How well do first-principles methods describe augelite (Al2(PO4)(OH)3)?

### Density
| source | value | notes |
|---|---|---|
| experiment | 2.704 g/cm³ | augelite, X-ray density |
| experiment | 2.711 g/cm³ | augelite, X-ray density |
| r²SCAN | 2.68 g/cm³ | calculated |